First-principles data

Crystal, Space group, Theory, CBM effective mass [m0], experimental value
zinc-blende BP, F-43m, PBE+D4, 0.30, "electron mass 0.67 m_e (zincblende, 300 K)"